Calculated properties

single H trapped at an O vacancy in amorphous In–Mg–O with an In:Mg cation ratio of 5:1
functional: DFT-r2SCAN
remark: a learned potential made the glass; not checked against measurements
standard deviation among sites of the energy per H to fill the vacancy from gaseous H₂, empty vacancy at q = 0, filled vacancy at q = +1, Fermi level at the conduction band edge: 0.26 eV
standard deviation among sites of the energy per H to fill the vacancy from gaseous H₂, empty vacancy at q = +2, filled vacancy at q = +1, Fermi level at the conduction band edge: 0.42 eV